Simulation summary

Zn2CaS2Te (Imm2, #44) / DFT (PBEsol) / conduction-band effective mass: 0.19 m₀
AlN (F-43m) / MEAM (force field) / compression modulus: 239 GPa; vs experimental value: AlN (wurtzite, P63mc): bulk modulus 210 GPa (300 K, adiabatic, derived from single-crystal stiffnesses)
Ni2PtAl9 (P4/mmm, #123) / DFT (PBEsol) / density ρ: 5.409 g/cm³ / mean NN distance: 2.672 Å / unit-cell edge length a: 3.863 Å / lattice parameter c: 11.43 Å / first-shell ⟨d⟩ at the Al site: 2.781 Å
TaFeBa2O6 (P4/mmm, #123) / CHGNet 0.3.0 (machine-learned potential) (remark: not the ground state) / single-crystal elastic constant C44: 62.59 GPa / VRH Poisson's ratio: 0.278 / polycrystalline longitudinal elastic wave velocity vl: 5.426 km s⁻¹ / vt (polycrystal): 3.007 km s⁻¹ / Debye temperature ΘD from the average sound velocity: 414.7 K
WSnO5 (Pm, #6), -0.5% isotropic strain within the (001) plane / PBE0@PBE / computed band gap: 2.83 eV
MnS2 (Pa-3, #205), spin-restricted / DFT (PBEsol) / unit-cell edge length a: 5.419 Å / density ρ: 4.968 g/cm³ / mean NN distance: 2.252 Å; vs experimental value: MnS2 (hauerite, Pa-3): density 3.46 g/cm³ (specific gravity)
VLiNaO2 (Cm, #8), ε_[010] = -0.75%, uniaxial / MACE-MPA-0 (machine-learned potential) / E_strained − E_unstrained: 0.275 meV per atom / uniaxial normal stress (compression negative): -0.862 GPa
Heusler Pd2MnSb / MS2 (remark: doubtful: it includes the strain energy of another functional's geometry) / formation energy from the elements: -0.45 eV per atom
TaInCa2O6 (P4/mmm, #123) / DFT (PBE) / density ρ: 5.727 g/cm³ / mean NN distance: 2.138 Å / unit-cell edge length a: 4.068 Å / lattice parameter c: 8.266 Å / ⟨dNN⟩ (Ca site, 12-fold coordination): 2.909 Å
PtBaSi3 (I4mm, #107), -1.5% uniaxial deformation along [001], cell otherwise fixed / DFT (PBEsol) / min. optical phonon freq. at Γ (imag. as negative): 119.5 cm⁻¹
MoS2, two-dimensional (2D) nanosheet, ε_biax = +2.4% in plane / HSE06@PBE / CBM depth below vacuum: 4.34 eV
Hf3TiN4 (Pm-3m) / LAK (remark: doubtful: it includes the strain energy of another functional's geometry) / formation energy from the elements: -1.80 eV per atom